CuFeBr2I2 (P1, no. 1), +2% biaxial strain in the (001) plane, other dimensions held
functional: GGA-PBEsol
remark: doubtful: two programs disagree under PBEsol
conduction-band effective mass: 3.48 m₀

WAu5 (P-62m, no. 189)
functional: GGA-PBEsol
density of states within about 0.2 eV of the Fermi energy: 0.578 states/eV per atom

Sn4Si3 (R3m, no. 160), -1% biaxial strain in the (0001) plane
functional: PET-OMat-S (machine-learned potential)
strain energy: 1.869 meV atom⁻¹
average in-plane stress (σxx + σyy)/2 (tensile > 0): -1.019 GPa

CuIn2AsSe2 (I-4m2, no. 119)
functional: r²SCAN
ΔHf: -0.49 eV/atom

Al4SnSe8 (R3m, no. 160)
functional: PET-MAD-S 1.6 (machine-learned potential)
remark: without LO-TO splitting
highest Γ-point phonon frequency: 394 cm^-1

C14H8AuSb6O2 (P-1, no. 2), at 3 GPa
functional: HSE06+D3(BJ)
volume: 12.6 Å³/atom

Ca3ScNSb2 (Immm, no. 71), +0.5% uniaxial strain along [010]
functional: GGA-PBEsol
volume: 23.7 Å³/atom

ScSCl (R3m, no. 160)
functional: rev-vdW-DF2
Voigt–Reuss–Hill shear modulus: 6.83 GPa
E_VRH: 18.37 GPa
elastic stiffness constant C11: 40.67 GPa
elastic stiffness constant C12: 19.95 GPa
elastic stiffness constant C13: 11.23 GPa

Ag2AlSbSe4 (Cmme, no. 67)
functional: GGA-PBEsol
ΔHf: -0.29 eV/atom

InAl2N2Sb (Cm, no. 8)
functional: r²SCAN
density of states within about 0.2 eV of the Fermi energy: 0.181 states/eV per atom

CaLa2SnO6 (R-3)
functional: GW (G0W0 from HSE06)
theoretical Eg^dir: 6.731 eV

D023 Pd3In, +1% uniaxial strain along [001]
functional: PET-OMat-S (machine-learned potential)
strain energy: 0.314 meV atom⁻¹
stress along the uniaxial loading direction (positive for tension): 0.638 GPa

MnRu (Imma, no. 74), on the lattice of VRu
functional: GGA-PBEsol
magnetic moment: 1.34 μ_B/atom

VNb2Mn3 (I4/mmm)
functional: GGA-PBEsol
ΔHf: -0.18 eV/atom

Y3Rh2CuIn3 (P-62m, no. 189)
functional: v2-sregTM
density of states within about 0.2 eV of the Fermi energy: 0.572 states/eV per atom

CIN (Pmmn, no. 59), at 1.5 GPa
functional: PBEsol+D3(BJ)
hole effective mass mh* harmonically averaged over directions: 0.760 m₀

In3Ga3P2As4 (P3m1), +2.4% biaxial strain in the (11-20) plane, other dimensions held
functional: r²SCAN
remark: doubtful: the gap is so narrow that the bands may be crossed or inverted
theoretical Eg^dir: 0.051 eV

Ba2SbTaO6 (C2/m, no. 12)
functional: r²SCAN
ΔHf: -2.78 eV/atom

CuHg2InS4 (Cm, no. 8)
functional: N12
volume: 23.2 Å³/atom

Fe7Si2O12 (C2/c, no. 15)
functional: rMS-RPBEl
density of states within about 0.4 eV of the Fermi energy: 0.302 states/eV per atom
DOS spin polarization near EF: -99.66 %
maximum atom-resolved spin moment: 3.989 μB

TiW3S7Te (P3m1, no. 156)
functional: PBEsol+SOC
density of states within about 0.4 eV of the Fermi energy: 0.176 states/eV per atom

Y3Pt4As4 (Immm, no. 71), on the lattice of Y3Ni4As4
functional: r²SCAN+rVV10
density of states within about 0.4 eV of the Fermi energy: 0.349 states/eV per atom

Mg2SnGeS6 (R3)
functional: r²SCAN+D3(BJ)
volume: 19.6 Å³/atom

PuPt2 (Fd-3m)
functional: PBEsol+SOC
magnetic moment: 1.57 μ_B/atom